First-principles data

[PET-OMAD-S (machine-learned potential)] BaSc4Ga5 (space group P4/mmm): cell volume per atom = 20.3 Å³/atom
[HSE12] Y2AuPt3 (space group P4mm): cell volume per atom = 19.6 Å³/atom